Crystal	Symmetry	System	Theory	Cell volume per atom [Å^3/atom]
PbMg2I6	R3m, no. 160	-	MACE-MPA-0+D3(BJ) (machine-learned potential)	36.1
InGa2AlSb4	R3m, no. 160	-1.5% biaxial strain in the (0001) plane	PET-MAD-S 1.6 (machine-learned potential)	29.9